1. rhombohedral LaAlO3 [R-3c], N on O's site next to a vacancy of Al: r2SCAN meta-GGA metastable (+/0) thermodynamic transition level above the valence band edge 1.91 eV, metastable acceptor ionization energy (0/−) 1.66 eV, metastable (−/2−) thermodynamic transition level above the valence band edge 2.14 eV, metastable (2−/3−) thermodynamic transition level above the valence band edge 1.23 eV
2. beta-Ga2O3, hafnium–vacancy complex (HfGa–VO): r2SCAN meta-GGA (remark: Hf_Ga–v_O(+3) is lower with its parts further apart; Hf_Ga–v_O(+2) is lower with its parts further apart) metastable (3+/2+) thermodynamic transition level above the valence band edge 2.10 eV
3. monoclinic HfO2 [P2_1/c, monoclinic], niobium–oxygen complex (Nb_Hf–O_i): HSE06 hybrid DFT (remark: Nb_Hf–O_i(+1) is lower with its parts further apart) metastable (+/0) thermodynamic transition level above the valence band edge 2.43 eV, metastable donor ionization energy (+/0) 3.29 eV
4. α-quartz GeO2 [P3121], vacancy of O next to a vacancy of O: r2SCAN meta-GGA (remark: v_O–v_O(+4) may not be converged) metastable (4+/3+) thermodynamic transition level above the valence band edge 1.85 eV